Simulation summary

CaBe2N2 [Pnma]; PBE; ρ 3.09 g/cc; decomposition energy (negative if stable) 147 meV atom⁻¹; E_coh per atom 4.93 eV/atom
Na2CaZn3As4 [Imm2]; PBEsol; direction-averaged CLTE (PBEsol, full QHA, T = 300 K) 26.2 10⁻⁶/K; PBEsol percentage of the other modes' thermal expansion cancelled at 300 K by phonons that stiffen on expansion 0.0 %
ScNi4B (scandium nickel boride) [P6/mmm, hexagonal]; PBE; ΔEf -0.5 eV/atom
B2 europium telluride; r²SCAN; ρ 7.24 g/cc; decomposition energy (negative if stable) 274 meV atom⁻¹; E_coh per atom 3.92 eV/atom; density of states at the Fermi level 0.19 per eV per atom; vs measured: EuTe (phase not stated): density = 6.48 g/cm³ (298 K, cubic crystals)
TaBO4 [Pmn21]; r²SCAN; ρ 5.53 g/cc; decomposition energy (negative if stable) 113 meV atom⁻¹; E_coh per atom 7.07 eV/atom; vs measured: TaBO4 (behierite, I41/amd): density = 7.86 g/cm³
La3O4 [P-3m1]; PBEsol; volume 18 Å3/atom
C5H4OS2Br2 [C2/c]; r2SCAN+D4; calculated Eg (direct) 2.75 eV
RhSbTe [P213, cubic]; PBE; ΔEf -0.5 eV/atom
BaCrSe3 (barium chromium selenide) [P21, monoclinic]; r2SCAN+rVV10; ρ 5.14 g/cc; decomposition energy (negative if stable) 26 meV atom⁻¹; E_coh per atom 4.19 eV/atom
ScRuB2 (scandium ruthenium boride) [Pnma, orthorhombic]; r²SCAN; volume 11 Å3/atom
KPdCrF6 (potassium palladium chromium fluoride) [R-3m, rhombohedral]; r2SCAN+U; volume 15 Å3/atom
Ca-Ni-Cu compound CaNi4Cu [P-6m2, hexagonal]; r²SCAN; magnetization M 0.3 μ_B/atom
Sr3Pb2O7 [Cmc21]; r²SCAN; ρ 6.99 g/cc; decomposition energy (negative if stable) 18 meV atom⁻¹; E_coh per atom 4.69 eV/atom
Cs2BeSn4 [F-43m]; HSE06; calculated Eg 1.1 eV
Li2CdRe2N6 (lithium cadmium rhenium nitride) [R3, rhombohedral]; PBE; ρ 7.54 g/cc; decomposition energy (negative if stable) 264 meV atom⁻¹; E_coh per atom 4.66 eV/atom
Cu4TiS4 (copper titanium sulfide) [P-43m, cubic]; DD-r2SCANH with spin-orbit coupling; DD-r²SCANH direct–fundamental gap difference Eg,dir − Eg 0.16 eV